DFT results

When GeSiO4 (Cmmm) (+3% uniaxial strain along [010], other dimensions held) is calculated with rigid-ion Morse (force field), the lowest ω_opt(Γ) (< 0 if imaginary) is 157.8 cm⁻¹. We ran GGA-PBEsol on Pb2Ge (Fm-3m) and found that its lowest ω_opt(Γ) (< 0 if imaginary) is 74.03 cm⁻¹. When MgHgSeTe (R3m) is calculated with GGA-PBE, the lowest ω_opt(Γ) (< 0 if imaginary) is 32.56 cm⁻¹. When InOF (Fddd) (+6.75% shear strain between [100] and [010]) is calculated with vdW-DF-C09, the lowest ω_opt(Γ) (< 0 if imaginary) is -94.52 cm⁻¹.